Simulation summary

When a Zn atom (bonded to 4 O; 4.00 Å from the defect) at an O vacancy holding two H (charge 0; as two H on metals; the missing O was bonded to 1 Ga and 3 Zn; nearest metals Zn at 1.6 Å, Ga at 2.0 Å, Zn at 2.2 Å, Zn at 2.3 Å and Ga at 3.3 Å) in amorphous oxide of Ga and Zn in the atomic ratio 1:5 is calculated with r2SCAN (remark: such values missed their lab check; a learned potential made the glass), the ⁶⁷Zn quadrupole coupling C_Q (eQV_zz/h) is -21.9 MHz and the EFG asymmetry parameter η is 0.52.

When a Zn atom (bonded to 4 O; 3.45 Å from the defect) at interstitial H (charge +1; as a hydroxyl; nearest metals Zn at 2.3 Å, Zn at 2.4 Å, Zn at 2.6 Å, Zn at 2.7 Å and Zn at 2.8 Å) in amorphous oxide of In and Zn in the atomic ratio 1:5 is calculated with LAK on r2SCAN geometries (remark: such values missed their lab check; a learned potential made the glass; includes a lasting rearrangement of the glass), the ⁶⁷Zn quadrupole coupling C_Q (eQV_zz/h) is 13.9 MHz.

When a Zn atom (bonded to 4 O at 1.98 to 1.99 Å) in amorphous oxide of In and Zn in the atomic ratio 1:2 (undefected host, quenched structure no. 7) is calculated with HSE06 on r2SCAN geometries (remark: such values missed their lab check; a learned potential made the glass; the sign means little, as η is near 1), the ⁶⁷Zn quadrupole coupling C_Q (eQV_zz/h) is 11.9 MHz.

We ran LAK on r2SCAN geometries on a Zn atom (with a share of the trapped electrons; neighbours O at 1.94, 1.97 and 2.12 Å; nearest metal Ga at 2.47 Å; 1.73 Å from the defect) at an O vacancy holding one H (charge -1; as H on metal; the missing O was bonded to 1 In, 1 Ga and 1 Zn; nearest metals Ga at 1.5 Å, Zn at 1.7 Å, In at 2.3 Å, Zn at 3.0 Å and Zn at 3.3 Å) in low-density a-InGaZnO4 (ρ = 5.24 g/cm³) (remark: such values missed their lab check; a learned potential made the glass; it may ionize in a larger cell; metals trap two of the electrons, and in HSE06 such forms are almost never as stable as charge +1) and found that its ⁶⁷Zn quadrupole coupling C_Q (eQV_zz/h) is -19.1 MHz and its EFG asymmetry parameter η is 0.76.

We ran r2SCAN on a Zn atom (bonded to 4 O; 3.88 Å from the defect) at interstitial H (charge -1; as H on metal; nearest metals Zn at 1.6 Å, Zn at 1.7 Å, Ga at 2.5 Å, Zn at 2.9 Å and Zn at 2.9 Å) in amorphous oxide of Ga and Zn in the atomic ratio 1:2 (remark: such values missed their lab check; a learned potential made the glass; usually not the lowest form at this charge; includes a lasting rearrangement of the glass) and found that its ⁶⁷Zn quadrupole coupling C_Q (eQV_zz/h) is -21.0 MHz and its EFG asymmetry parameter η is 0.54.

We ran LAK on r2SCAN geometries on a Zn atom (bonded to 4 O; 3.65 Å from the defect) at an O vacancy with one H 2.7 Å away (charge -1; as H on metal; the missing O was bonded to 1 In, 1 Ga and 1 Zn; the metals nearest to the vacant site are Ga at 1.6 Å, Zn at 1.7 Å, In at 2.3 Å, Zn at 3.2 Å and Zn at 3.7 Å) in amorphous phase of In-Ga-Zn-O with 5:1:6 cation stoichiometry (remark: such values missed their lab check; a learned potential made the glass; it may ionize in a larger cell; metals trap two of the electrons, and in HSE06 such forms are almost never as stable as charge +1) and found that its ⁶⁷Zn quadrupole coupling C_Q (eQV_zz/h) is -16.8 MHz.

When a Zn atom (bonded to 4 O; 3.73 Å from the defect) at an O vacancy (charge +2; the missing O was bonded to 2 In and 2 Zn; nearest metals Zn at 2.1 Å, In at 2.3 Å, In at 2.3 Å, Zn at 2.4 Å and Zn at 3.5 Å) in amorphous phase of In-Ga-Zn-O with 2:1:3 cation stoichiometry is calculated with r2SCAN (remark: such values missed their lab check; a learned potential made the glass), the ⁶⁷Zn quadrupole coupling C_Q (eQV_zz/h) is -18.1 MHz and the EFG asymmetry parameter η is 0.83.

When a Zn atom (bonded to 4 O at 1.85 to 2.19 Å) in amorphous oxide of In and Zn in the atomic ratio 1:3 (undefected host, quenched structure no. 6) is calculated with r2SCAN (remark: such values missed their lab check; a learned potential made the glass; the sign means little, as η is near 1), the ⁶⁷Zn quadrupole coupling C_Q (eQV_zz/h) is 28.7 MHz and the EFG asymmetry parameter η is 0.97.